First-principles data

diffusion of the interstitial O along the coincidence interface of RuAl(110) with Ti(0001), near-coincidence match 10:18, rotated through 5.3°, Ti layer strained in plane by -2.2% and -4.2% | PBEsol (remark: the same calculation in r2SCAN missed its lab check; an idealized interface; the defect probably lies lower away from the interface) | segregation energy from the same defect in bulk RuAl (negative if bound) -3.08 eV
transport of a substitutional S atom with an accompanying vacancy on the Ru sublattice along the Σ3 (111)[1-10] symmetric tilt grain boundary of CsCl-prototype RuAl | RPBE (remark: not checked against measurements; the defect's lowest form includes an antisite, and might come apart) | segregation energy from the same defect in bulk RuAl (negative if bound) -1.40 eV
diffusion of the interstitial H along the coincidence interface of RuAl(110) with O-terminated α-quartz SiO2(0001), surface cell ratio 10:6, misorientation 0°, ε1 = 1.1% and ε2 = -1% in SiO2 | PBEsol (remark: the same calculation in r2SCAN missed its lab check; an idealized interface; some host atoms leave their sites in the lowest form; not relaxed in its magnetic state; the interface was relaxed in a higher electronic state) | segregation energy from the same defect in bulk RuAl (negative if bound) -1.02 eV